Crystal; Space group; Case; Theory; Remark; Result
Ca1 Hf1 K2 Se4; P2/m; antimony atom occupying a calcium lattice site, 1 out of 4; hybrid DFT (HSE06); doubtful: it includes the strain energy of another functional's geometry; substitution energy 4.66 eV
Hf1 Sc1 Sn1; -; (100) slab, ~8 Å thick ({110} of the parent tetragonal lattice); DFT (r2SCAN); -; work function 3.82 eV
Si1 Y3; Pnma; -; r²SCAN+rVV10; -; density of states within about 0.4 eV of the Fermi level 1.095 states/eV per atom
Mg1 N4 Sc2 Ta1; P2/m; neutral vacant scandium site (site 2 of 2), 32-atom host supercell; r²SCAN-L; -; density of states within about 0.4 eV of the Fermi level 0.056 states/eV per atom